Simulation summary

Ca3Ru (No. 65) by DFT (r2SCAN) (remark: the magnetic order is undecided) -> net magnetic moment μ 0.03 μ_B/atom